rutile MgF2 in P42/mnm was studied in PBEsol, where its length of lattice vector a equals 4.637 angstrom, its c equals 3.063 angstrom, its crystal density equals 3.142 g/cm3, its average nearest-neighbour interatomic distance equals 1.989 angstrom, its shortest center-to-vertex distance in the Mg coordination polyhedron equals 1.989 angstrom and its maximum distance from Mg to its first-shell neighbors equals 2.002 angstrom. Measurements on it find a = 4.621, c = 3.053 Å and a density of 3.13 g/cm³ (293 K).
W2NiB2 in Immm, no. 71 was studied in PBE, where its density of states within about 0.2 eV of the Fermi energy equals 0.305 states/eV per atom.
Within PBEsol, SnGeSi4 in I-4m2, no. 119 (under biaxial strain of +3% in the (001) plane) is found to have a strain energy per atom of 16.05 meV per atom and an average in-plane stress (σxx + σyy)/2 (tensile > 0) of 3.669 GPa.
Within GW (G0W0 from PBEsol), AlN (-2.25% strain along the [11-20] axis, no transverse cell relaxation) is found to have a theoretical lowest direct bandgap of 6.047 eV. In experiments on unstrained AlN (hexagonal, P63mc), the band gap is 6.0 eV.
Within LDA, NaZn2 in Fd-3m, no. 227 is found to have a lowest zone-center optical phonon frequency (negative if imaginary) of 105.0 cm-1.
AgPb in P4/mmm, no. 123 was studied in PBE (remark: doubtful: it includes the strain energy of another functional's geometry), where its enthalpy of mixing ΔH_mix with respect to pure Fm-3m lead and Fm-3m silver equals 96.34 meV per atom.
hexagonal close-packed Y was studied in MEAM (force field), where its lowest zone-center optical phonon frequency (negative if imaginary) equals 97.86 cm-1.
Pb4TeS3 in Pm-3m, no. 221 was studied in PBE, where its volume equals 29.9 Å3/atom.